crystal	space group	functional	result	experiment
AsCaCuPd₂	#129	r2SCAN meta-GGA	bulk modulus 101 GPa	-
Au₃P	#59	r2SCAN meta-GGA	width of hyperbolic range 0.00 eV; mean interband ε2 from 800 to 2500 nm 35	-
C₁₀H₁₁N₃O₃	#9	r2SCAN+rVV10	bulk over shear modulus 2.01; longitudinal sound speed 4.06 km/s; transverse sound speed 2.22 km/s; mean sound speed 2.47 km/s; Debye temperature 356 K; minimum lattice thermal conductivity 1.1 W/(m K)	-
RuTi₂	#63	r2SCAN meta-GGA	formation energy -0.57 eV per atom	-
K3Cd2ZnF9	P-3m1	r2SCAN meta-GGA	electrons per atom (filled shells, K 3p) 6.0; band centre from the valence band top (filled shells, K 3p) -11.30 eV; electrons per atom (filled shells, Cd 4d) 9.9; band centre from the valence band top (filled shells, Cd 4d) -5.46 eV; electrons per atom (filled shells, Zn 3d) 10; band centre from the valence band top (filled shells, Zn 3d) -2.98 eV	-
MoRhTiV	#99	r2SCAN meta-GGA	interband ε2 (0.5 eV) 97; interband ε2 (0.75 eV) 64; interband ε2 (1 eV) 56; interband ε2 (1.25 eV) 56; interband ε2 (1.5 eV) 67; interband ε2 (2 eV) 34	-
Cu₂Pd₃Zn	#164	r2SCAN meta-GGA	shear modulus 59.3 GPa; Young's modulus 159 GPa; Poisson ratio 0.34; density 10.6 g/cm³; hydrostatic bulk modulus 170 GPa; universal anisotropy index 2.3	-
Cl₈In₂PaPb	#10	r2SCAN+rVV10	effective density of valence states at 300 K 1.6e+21 per cm³; distance to the next valence band of its spin 1.09 eV; distance to the valence top of the other spin 1.07 eV	-
C₁₅H₁₃ClN₂O	#4	r2SCAN+rVV10 shifted to the HSE06 gap	refractive index at long wavelengths 1.79; electronic permittivity 3.21; refractive index at 589 nm 1.85; birefringence at long wavelengths 0.200; birefringence at 589 nm 0.236; Abbe number 19	-
Cu₂Hf₃Ti	#99	r2SCAN meta-GGA	unscreened plasma energy of free electrons 3.25 eV; least unscreened plasma energy over polarisations 2.55 eV; lowest plasmon 15.31 eV; sunlight absorbed by an opaque piece 42 %; daylight through a 10 nm film 20 %; width of hyperbolic range 0.00 eV	-
Co₃PdSb₁₂	#148	r2SCAN meta-GGA	resistivity times mean free path along worst axis 60.0 ×10⁻¹⁶ Ω m²; spin polarisation of current 73 %	-
F₆IrTl	#148	r2SCAN meta-GGA	mean Bader basin volume (Tl) 27.7 Å³; mean Bader basin volume (Ir) 10.8 Å³; mean Bader basin volume (F) 14.3 Å³	-
AlNi₃Si₄Y₂	#115	r2SCAN meta-GGA	interband ε2 (0.5 eV) 51; interband ε2 (0.75 eV) 28; interband ε2 (1 eV) 21; interband ε2 (1.25 eV) 13; interband ε2 (1.5 eV) 14; interband ε2 (2 eV) 17	-
O₁₉Ta₇Y	#188	r2SCAN meta-GGA	electrons per atom (filled shells, Y 4d) 1.0; band centre from the valence band top (filled shells, Y 4d) -2.71 eV; electrons per atom (filled shells, Ta 5d) 2.3; band centre from the valence band top (filled shells, Ta 5d) -3.77 eV; electrons per atom (filled shells, O 2p) 4.9; band centre from the valence band top (filled shells, O 2p) -2.38 eV	-
Hg3UTe2Cl6	P21/c	r2SCAN+rVV10	shear modulus 7.9 GPa; Young's modulus 20.9 GPa; Poisson ratio 0.32; density 5.94 g/cm³; hydrostatic bulk modulus 19.4 GPa; universal anisotropy index 2.6	Hg3UTe2Cl6 (monoclinic): density = 5.929 g/cm³ (153 K, calculated from X-ray cell)
SeTa₂	#12	r2SCAN meta-GGA	states at Fermi level with spin-orbit coupling 0.46 per eV per atom	-
Hg₂Nb₂O₇	#227	r2SCAN meta-GGA	r2SCAN gap without the coupling 1.04 eV	band gap = 1.8 eV
Al₇La₃Zn₂	#166	r2SCAN meta-GGA	bulk modulus 76 GPa	-
C12H8FeN10	C2/m	HSE06 hybrid DFT	computed band gap 2.90 eV	-
Cu₂IrY₂	#12	r2SCAN meta-GGA	mean Bader charge (Y) 1.64 e; mean Bader charge (Ir) -1.74 e; mean Bader charge (Cu) -0.77 e	-
C₁₂H₁₇ClFNO	#4	r2SCAN+rVV10	electron mass (along b) 2.5 m_e; electron mass (along a) 28 m_e	-
Ca₃Cu₂Mg₂Sb₄	#164	r2SCAN+rVV10	shear modulus 35.8 GPa; Young's modulus 87.5 GPa; Poisson ratio 0.22; density 4.71 g/cm³; hydrostatic bulk modulus 50.9 GPa; universal anisotropy index 0.20	-
HfPt2Zn	Fm-3m	r2SCAN meta-GGA	mean Bader basin volume (Hf) 11.9 Å³; mean Bader basin volume (Pt) 20.9 Å³; mean Bader basin volume (Zn) 11.5 Å³	-
Ca₂O₇Rh₂	#227	r2SCAN meta-GGA	interband ε2 (3 eV) 5.5; interband ε2 (5 eV) 4.4	-
Hf2Se3S	Pmn21	r2SCAN+rVV10	electron mass (along b) 0.37 m_e; electron mass (along a) 0.63 m_e; electron mass (along c) 24 m_e	-
As₄Pd₄Ti₃	#121	r2SCAN meta-GGA	nearest neighbours (Pd–As) 2.52 Å; nearest neighbours (Ti–Pd) 2.53 Å	-
GaMn₃V₂	#65	r2SCAN meta-GGA	elastic constant (C11) 217 GPa; elastic constant (C12) 10.7 GPa; elastic constant (C13) 56.0 GPa; elastic constant (C22) 220 GPa; elastic constant (C23) 67.6 GPa; elastic constant (C33) 155 GPa	-
Sc7Pd2Te2	Imm2	r2SCAN meta-GGA	mean Bader charge (Sc) 1.33 e; mean Bader charge (Pd) -2.95 e; mean Bader charge (Te) -1.71 e	-
CaRhZnGe2	I-4m2	r2SCAN meta-GGA	mean Bader basin volume (Ca) 13.7 Å³; mean Bader basin volume (Rh) 21.1 Å³; mean Bader basin volume (Zn) 14.3 Å³; mean Bader basin volume (Ge) 20.8 Å³	-
Ni₅P₂Sr	#71	r2SCAN meta-GGA	formation energy -0.57 eV per atom	-
PbCeTeO6	P-31c	r2SCAN shifted to the HSE06 gap	refractive index at 589 nm (across c) 2.20; refractive index at 589 nm (along c) 2.03	-
Ag2AmBr8	C2/m	r2SCAN+rVV10	sizes of spin moments (with spin-orbit coupling, Am) 5.23 μB	-